Simulation summary

Formula	Symmetry	Case	Method	Remark	Result	expt.
Mo<sub>2</sub>Pt<sub>3</sub>Au<sub>3</sub>	#99	-	PET-MAD-S 1.6 (machine-learned potential)	-	enthalpy of formation 0.24 eV/atom	-
(11-20) yttrium orthoaluminate surface	#167	10.6 Å thin film	HSE06@PBE	-	ionization energy 7.74 eV	-
Ta<sub>3</sub>Nb<sub>3</sub>P<sub>4</sub>N<sub>2</sub>	#1	-	GGA-PBEsol	-	volumetric mass density 9.644 g/cm³; average nearest-neighbour interatomic distance 2.383 Å; lattice parameter a 4.504 Å; length of lattice vector b 5.962 Å; lattice constant c 7.095 Å; average distance from P to its 6 nearest neighbors 2.458 Å	-
galena (PbS)	Fm-3m	In substituting for Pb, 12.5% In	GGA-PBE	doubtful	net spin magnetic moment per cell 0.481 Bohr magnetons; maximum spin magnetic moment on a single atom 0.118 Bohr magnetons	-
TiGeO4	Cmmm	(100) surface, 9.6 Å film	GGA-PBE	-	electron affinity 6.31 eV	-
Ti<sub>3</sub>NiSi<sub>4</sub>	#6	-	GGA-PBE	-	electronic density of states near the Fermi level (within about 0.4 eV) 0.572 states/eV per atom	-
Na3As-type sodium phosphide	-	-	HSE03	-	calculated band gap E<sub>g</sub> 0.86 eV	-
Zn2SeTe	R3m	-	LDA	-	calculated largest energy gap near the Fermi level 0.414 eV; calculated energy separation between the highest filled and lowest empty states 0.414 eV	ZnSe0.5Te0.5 (alloy, F-43m): band gap 2.12 eV
(1 0 0) Li<sub>2</sub>Sn<sub>5</sub> surface	#127	5.1 Å thin film	PET-OMat-S (machine-learned potential)	-	surface energy 0.38 J/m^2	-
BiVSe<sub>4</sub>	#187	-	LDA	-	electronic density of states near the Fermi level (within about 0.4 eV) 0.629 states/eV per atom; degree of spin polarisation around E<sub>F</sub> -10.34 %; maximum spin magnetic moment on a single atom 1.143 Bohr magnetons	-
NaLiAg<sub>8</sub>Cl<sub>10</sub>	#2	-	GFN1-xTB (tight binding)	doubtful: it relaxed to a cell whose proportions differ from the given one's by over 8%	average electron effective mass 1.85 mₑ	-
ordered Bi<sub>2</sub>S<sub>0.5</sub>Se<sub>2.5</sub>	#12	sheet, 1-layer slab	PBE+D3(BJ)	-	average nearest-neighbour interatomic distance 2.884 Å; thickness between the outermost atoms 7.026 Å; lattice parameter a 4.101 Å; length of lattice vector b 7.101 Å	-
Pt<sub>6</sub>AgAu<sub>5</sub>	#107	-	GGA-PBEsol	-	volumetric mass density 19.66 g/cm³; average nearest-neighbour interatomic distance 2.777 Å; lattice parameter a 3.956 Å; lattice constant c 24.43 Å; average distance from Au to its 12 nearest neighbors 2.860 Å; average distance from Ag to its 12 nearest neighbors 2.847 Å	-
germania	#65	boron-for-germanium substitution (BGe) (site 2 of 2), doped with 25% boron and biaxially strained by +0.75% in the (110) plane	GGA-PBEsol	doubtful: the moment doesn't fit the electron count, so bands are partly filled on this k-mesh	net spin magnetic moment per cell 0.873 Bohr magnetons; maximum spin magnetic moment on a single atom 0.216 Bohr magnetons	-
Al5P3Sb2	R3m	neutral Al-on-Sb antisite (site 2 of 2), 40-atom cell	WC	doubtful	net spin magnetic moment per cell 0.000 Bohr magnetons	-
L21 LuAu<sub>2</sub>In	-	zinc-for-gold substitution (ZnAu), 1 out of 16	GGA-PBE	-	electronic density of states near the Fermi level (within about 0.4 eV) 0.358 states/eV per atom	-
4H-SnS2	P63mc	-	PBE+D3(BJ)	-	lattice parameter a 3.663 Å; lattice constant c 11.62 Å; volumetric mass density 4.498 g/cm³; average nearest-neighbour interatomic distance 2.579 Å; mean spacing of neighbouring layers 5.810 Å	a = 3.65, c = 11.8 Å (berndtite-4H); SnS2 (α): density 4.5 g/cm³
NbSiC2	P3m1	-	r²SCAN	-	lattice parameter a 3.215 Å; lattice constant c 16.45 Å	-
BiSb<sub>5</sub>Ni<sub>6</sub>	#155	-	GGA-PBE	-	electronic density of states near the Fermi level (within about 0.4 eV) 0.544 states/eV per atom	-
WGeSi	-	(100) film, ~8 Å thick, outermost Ge replaced by V	GGA-PBEsol	-	E<sub>vac</sub> − E<sub>F</sub> 4.55 eV	-
1T-chromium ditelluride	-	sheet, 2-layer slab	r2SCAN+rVV10	-	electronic density of states near the Fermi level (within about 0.2 eV) 0.468 states/eV per atom; degree of spin polarisation around E<sub>F</sub> 34.08 %; maximum spin magnetic moment on a single atom 2.957 Bohr magnetons	-
Pt<sub>2</sub>Bi<sub>3</sub>Sb	#148	-	r²SCAN	-	enthalpy of formation -0.31 eV/atom	-
Zn3Ag	Imm2	-	GGA-PBEsol	-	electronic density of states near the Fermi level (within about 0.4 eV) 0.215 states/eV per atom; unscreened plasma energy averaged over polarisation directions 8.807 eV; product of resistivity and electron mean free path, averaged over directions 9.172 10⁻¹⁶ Ω m²	-
BaSrTi2O6	P4mm	neutral O vacancy (site 3 of 4), 30-atom cell, from the pure elements	MACE-MPA-0+D3(BJ) (machine-learned potential)	-	formation energy E<sub>f</sub> 5.23 eV	-
RhCuAl4	I422	(100) surface, 9.0 Å film	GGA-PBEsol	-	average nearest-neighbour interatomic distance 2.477 Å; distance between the top and bottom atomic planes of the slab 7.639 Å; shortest interatomic distance d<sub>min</sub> 2.439 Å	-
IrPtPd<sub>2</sub>Si<sub>4</sub>	#6	cadmium-for-palladium substitution (CdPd) (next to 2 Pd, 2 Pt and 6 Si), dopant: Cd, 25%	r2SCAN+SOC	-	electronic density of states near the Fermi level (within about 0.4 eV) 0.248 states/eV per atom	-
Pb2TiSnO6	Pmm2	neutral O vacancy (site 4 of 5), 30-atom cell, from the pure elements	MACE-MPA-0 (machine-learned potential)	-	formation energy E<sub>f</sub> 3.15 eV	-
NaAg<sub>2</sub>CuI<sub>4</sub>	#111	-	PET-MAD-S 1.6 (machine-learned potential)	-	bulk modulus K 25 GPa	-
Ti<sub>2</sub>CrN<sub>3</sub>	#71	-	PET-OMat-S (machine-learned potential)	without LO-TO splitting	highest optical phonon frequency at Γ 579 cm^-1	-
ScInO<sub>3</sub>	#155	neutral indium vacancy (VIn), 40-atom supercell, referenced to the pure elements	r2SCAN+rVV10	-	formation energy E<sub>f</sub> 9.19 eV	-
In<sub>6</sub>SbAs<sub>4</sub>P	#8	-	GGA-PBEsol	-	enthalpy of formation -0.16 eV/atom	-
In<sub>3</sub>Al<sub>4</sub>P<sub>4</sub>As<sub>3</sub>	#8	-	GGA-PBE	-	lattice parameter a 7.079 Å; length of lattice vector b 4.086 Å; lattice constant c 23.59 Å	-